Calculated properties

We ran DFT-HSE06 on a Si vacancy with added 4 H near the interface of SiO2 on the polar faces of 4H-SiC (3.2 Å deep in 4H-SiC, interface 1, Si-face (0001) 4H-SiC/SiO₂) (remark: one site in one model; the defect moves or rebonds away from this site; not checked against measurements) and found that its binding energy (positive if bound) relative to 4 separate atoms of interstitial H 7.0 Å into the 4H-SiC (Fermi level at the VBM of 4H-SiC) is 6.09 eV and its binding energy (positive if bound) relative to 4 separate atoms of interstitial H 7.0 Å into the 4H-SiC (Fermi level at mid-gap of 4H-SiC) is 15.08 eV.